Calculated properties

2H-MoS2, Se_S-Se_S associate, 2H polytype, at the measured lattice, charge 0, atom: S with 3 Mo at 2.40 Å, 5.5 Å from the defect
functional: PBEsol ΔSCF on r2SCAN geometries
remark: such values missed their lab check, which had only other elements
S 2p BE shift vs. pristine crystal: -0.03 eV